Simulation summary

BEEF-vdW on rescaled rev-vdW-DF2 geometries run on interstitial H in the Rh(100) subsurface, weakest-bound H at 15.5 atoms/nm² (9/cell), most stable site at 2.15–4.3 Å depth, others still adsorbed (remark: the same calculation in rev-vdW-DF2 missed its lab check on pure metals) finished: relative energy (on-surface hydrogen taken as zero) = 0.46 eV